Calculated properties

Ti3Mn2Fe [P4/mmm], -1.5% biaxial strain in the (001) plane by PET-OMat-S (machine-learned potential) (remark: without LO-TO splitting) -> highest zone-center phonon frequency 320 cm⁻¹